Computed values

crystal & symmetry & case & theory & result \\
\hline
Ag8Al & I4/mmm & (001) slab, 6.1 Å film & DFT-PBEsol & work function 4.47 eV \\
Au3InSc4 & R-3m & (11-20) slab, 7.2 Å film & hybrid DFT (HSE06) & calculated energy band gap 0.00 eV \\
Se3Sn3Te & P21/m & V_Se⁰ center (4-fold site), 28-atom cell & rev-vdW-DF2 & mean density of states in a window of roughly ±0.4 eV centred on EF 0.354 states/eV per atom \\
YNiZn11 & P-1 & neutral Zn vacancy (next to 10 Zn), 26-atom cell & hybrid DFT (HSE06) & mean density of states in a window of roughly ±0.4 eV centred on EF 0.339 states/eV per atom \\